Calculated properties

1. MnCaF<sub>6</sub> (space group Fm-3m): SCAN largest spin moment on one atom 2.693 μB
2. TaNbCo4 (space group P63mc): PBEsol density of states within about 0.4 eV of the Fermi level 1.437 states/eV per atom, spin polarisation near the Fermi level -4.57 %, largest spin moment on one atom 0.312 μB
3. Pb<sub>2</sub>Se<sub>3</sub> (space group R-3c), +1% biaxial strain in the (0001) plane: LDA theoretical band gap 0.00 eV
4. Ni<sub>3</sub>Co<sub>2</sub>Ru<sub>2</sub> (space group Cmmm), on the lattice of Fe2Co2Ni3: BEEF-vdW net moment 0.69 μB/atom
5. CrVCl<sub>4</sub>I<sub>2</sub> (space group C2/m): r2SCAN+rVV10 (remark: not the ground state) net moment 0.62 μB/atom
6. TaNbPt8 (space group Cmmm): optB88-vdW (remark: doubtful: it includes the strain energy of another functional's geometry) energy of formation -0.35 eV/atom
7. Ca4Zr3O10 (space group I4/mmm): PBEsol mean electron mass 0.52 m_e
8. Cd3Mg4SSe6 (space group Cm): r2SCAN volume 26.8 Å³/atom